r2SCAN+rVV10//rev-vdW-DF2 gives the reaction Co(tmeda)Cl2* → Co(tmeda)Cl* + Cl* on Si-terminated CoSi2(111) precovered with 8.1 H per nm² (1.49 nm² cell, tmeda: tetramethylethylenediamine) (remark: the same calculation in rev-vdW-DF2 missed its lab check on clean surfaces' barriers; an adsorbed state may be short-lived; it may split as it lands; the layer has a lower arrangement that the search missed; the barrier may be far too high, as the path may not begin at the reactant's lowest pose; the barrier may be far too high, as the top wasn't joined to the reactant; no saddle, as the path falls straight to the products) a peak energy of the proposed reaction pathway with respect to the adsorbed reactant of 0.40 eV.

DD-PBE0 on HSE06 geometries gives a pair made of an yttrium-for-hafnium substitution and a fluorine-for-oxygen substitution in HfO2 [Pca21, orthorhombic] (charge -1, spin 1/2, on the O site with 3 Hf at a mean 2.10 Å, about C1 symmetry, nucleus: Y with 7 O at 2.14 to 2.91 Å and 1 F at 2.36 Å, part of the defect, 3.88 Å from the atom with the most spin) (remark: hardly checked against measurements for such a metal; this charge is never the stable one; the electron may be partly the host's own; the isotropic part lacks core polarization) an isotropic HFCC of ⁸⁹Y of -0.28 MHz and a ⁸⁹Y dipolar hyperfine coupling constant T (A∥ = A_iso + 2T) of -0.10 MHz.

harmonic transition-state theory on rev-vdW-DF2 gives the reaction SiH3N(C(CH3)(NCH(CH3)2))(CH(CH3)2)* → SiH2N(C(CH3)(NCH(CH3)2))(CH(CH3)2)* + H* on Co(0001) (remark: this method missed its lab check on barriers; the path may rise further; it probably has a faster way to split; only an estimate, as no saddle converged; further bonds break past the saddle) a log10 of the site-normalized backward rate constant in s⁻¹ at unit coverages, 300 °C of -8.7 and a base-10 logarithm of the reactive sticking coefficient at 300 °C of -2.8.

HSE06 on r2SCAN geometries gives an O atom (bonded to 2 In and 1 Ga; 2.84 Å from the defect) at an O vacancy (charge +2; the missing O was bonded to 1 In and 2 Ga; nearest metals Ga at 2.1 Å, Ga at 2.3 Å, In at 3.2 Å, In at 3.4 Å and Ga at 3.5 Å) in amorphous oxide with a metal composition of In:Ga:Zn = 1:2:1 (remark: such values missed their lab check; a learned potential made the glass; the structure isn't a minimum in HSE06; includes a lasting rearrangement of the glass) an oxygen-17 quadrupolar coupling C_Q of 6.06 MHz.

r2SCAN on r2SCAN+rVV10 geometries predicts that a surface Mo atom (bonded to 10 Mo, and to O of the adsorbate; 0.1 Å above the adsorbate-free surface's top heavy atom; one of 2 alike) beside intact adsorbed HCHO on bare Mo(110) slab (surface coverage 0.89 nm⁻²) has a ground-state Bader charge of Mo of 0.23 e, a final-state Bader charge of Mo, including the core-hole charge of -0.20 e and a full span of initial-state Mo 3d5/2 XPS shifts within the set of like atoms (highest − lowest) of 0.12 eV.

DFT-HSE06 predicts that near-interface C_O plus H in an a-Al2O3/a-In3GaZn2O8 stack (d_int = 5.3 Å (in a-In3GaZn2O8, from interface #1)) (remark: one site in one model; includes a wider rearrangement of the stack; the passivant doesn't stay bonded at the defect; an unsure charge correction; its depth differs with its charge; not checked against measurements) has a H binding energy at fixed charge state q = +5 (free-atom reference, positive = bound) of 5.81 eV.

DD-r2SCAN predicts that a pair made of a carbon-for-silicon substitution and a carbon-for-silicon substitution in β-Si3N4 (spin magnetic moments of 1 and 0 μB in charge states +1 and 0, respectively, metastable in charge state 0) (remark: the pair isn't bound at some charges) has a mass-weighted structural difference ΔQ = (Σ m_i ΔR_i²)^½ between charge states +1 and 0 of 1.00 amu^½ Å and a ΔR_max between charge states +1 and 0 of 0.15 Å.

r2SCAN ΔSCF on r2SCAN+rVV10 geometries gives a Hf atom (in C8H25HfN4; bonded to 4 N, and to 2 O of the surface) of reacted Hf(NMe2)4 (split into C6H18HfN3 (on O) and C2H7N (with H from the slab, with no bond to the surface)) on GaN(10-10), with one OH on each top Ga and one H on each top N (coverage 1.01 per nm²) (remark: not checked against measurements; other products may be lower; less sure for a transition metal in a compound) a Hf 4f7/2 binding energy shift relative to Hf bonded to 4 N in gas-phase Hf(NMe2)4 of -0.45 eV, an initial-state component of the Hf 4f7/2 CLS relative to Hf bonded to 4 N in gaseous TDMAH of 0.48 eV and a final-state part of the Hf 4f7/2 CLS vs. Hf bonded to 4 N in gas-phase TDMAH of -0.93 eV.

LAK on r2SCAN geometries predicts that an O atom (bonded to 3 Ga; 2.89 Å from the defect) at an O vacancy holding one H (charge -1; as H on metal; the missing O was bonded to 2 Ga and 1 Zn; nearest metals Ga at 1.6 Å, Ga at 1.6 Å, Zn at 2.3 Å, Ga at 2.9 Å and Ga at 3.1 Å) in amorphous gallium zinc oxide with an atomic Ga:Zn ratio of 5:1 (remark: such values missed their lab check; a learned potential made the glass; metals trap two of the electrons) has an oxygen-17 quadrupolar coupling C_Q of 5.78 MHz.

HSE06 ΔSCF predicts that an O atom (bonded to 1 H at 0.99 Å and 3 Hf at 2.14 to 2.40 Å; bonded to the added H; 2.6 Å into the amorphous HfO2 from the interface) at interstitial H (charge +1; 1.8 Å into the amorphous HfO2 from the interface) in a stack of amorphous HfO2 on an amorphous InGaZn4O7 substrate (remark: atoms' shifts narrowly missed their lab check; one small model of the interface) has an O 1s core-level shift (CLS) referenced to the same atom in the defect-free cell of 2.14 eV.

DFT-PBEsol gives O at a vacancy of Pd near Pd on Al's site in PdAl [P213] (remark: not checked against measurements) a formation energy relative to that of interstitial O next to a vacancy of Al of -0.50 eV.

DFT-PBEsol predicts that the band of the antisymmetric deformation of CH3 bonded to N (mixed with the umbrella of CH3 bonded to N; the 3rd highest in wavenumber of 3 such; one mode per cell) at the reacting site after the step SiMe3(NMe2) → SiMe3* + NMe2* on Ru(0001) with a (2×2) O adlayer at quarter-monolayer coverage in hcp hollows (lateral cell size 1.0 nm²) (remark: such values missed their lab check in r2SCAN+rVV10; the product may have lower forms) has an ω_harm of 1245 cm^-1.

PBEsol on r2SCAN geometries gives vacancy-mediated migration of platinum in V2N [P-31m, trigonal] (at a V lattice site with a paired V vacancy, rich limits bounded by the pure elements or by spontaneously forming vacancies, no competing compounds included) (remark: the same calculation in r2SCAN missed its lab check; diffusion in real samples may be far faster) a diffusion activation energy at the equilibrium vacancy concentration under V-rich conditions of 5.25 eV and a diffusion activation energy at the equilibrium vacancy concentration under N-rich conditions of 3.56 eV.

HSE06-D3(BJ) gives the band of the O-H stretch of weakly hydrogen-bonded OH bonded to Si (the higher in wavenumber of 2 such; 3 modes per cell) at the reacting site before the step O-H* + HfI4 → O-HfI3* + HI on SiO2(101) (α-cristobalite, 4.9 single silanols/nm²) (lateral cell size 1.6 nm²) (remark: such values missed their lab check in r2SCAN+rVV10) an intensity-weighted mean harmonic frequency of 3840 cm^-1.

DFT-r2SCAN gives interstitial H in amorphous In2O3 (in cells of 150 atoms) (charge +1, as a hydroxyl whose O is bonded to In at 2.26 Å, In at 2.26 Å, In at 2.43 Å, with the next O 1.89 Å from H) (remark: a learned potential made the glass; this method's wavenumbers just missed their lab check) an O-H stretching frequency in the harmonic approximation of 3305 cm^-1, a R_O-H of 0.988 Å and a net charge on H by Bader partitioning of 0.61 e.

r2SCAN+rVV10//rev-vdW-DF2 predicts that the elementary step SiH3CH3* → SiH2CH3* + H* on TaSi2(10-12) (Si termination) with CH3O pre-adsorbed at 7.9 per nm² (simulation cell of 1.53 nm² in the surface plane) (remark: the same calculation in rev-vdW-DF2 missed its lab check on clean surfaces' barriers; the surface itself rearranges; the layer rearranges into a lower form than its reference; an adsorbed state may be short-lived; it may split as it lands; the layer has a lower arrangement that the search missed; counts from the reactant's rearranged layer; the top may be too high, as its layer is in a higher form than the reactant's; the search may have missed a lower arrangement of the layer; may include a further rebuilding of the surface; the barrier may be far too high, as the top wasn't joined to the reactant; no saddle, as the path falls straight to the products) has a peak energy of the proposed reaction pathway with respect to the adsorbed reactant of 0.07 eV.